## spinel SnGe$_2$N$_4$
DFT (LDA) results
mixing enthalpy with respect to Fd$\bar{3}$m Ge$_3$N$_4$ and Fd$\bar{3}$m Sn$_3$N$_4$: 15.80 meV atom⁻¹